C on the O site of an amorphous Al$_{2}$O$_{3}$ film stacked between Mo(110) electrodes (in the electrode's outer plane at interface 1, at a site bonded to 1 Al + 3 Mo, 8.9×10¹³ per cm²) was studied in r²SCAN (remark: one site in one model; the defect moves or rebonds away from this site), where its shortest bond length of the C atom, to Mo equals 1.94 Å and its charge state of the C atom by Bader charge partitioning equals -1.45 e.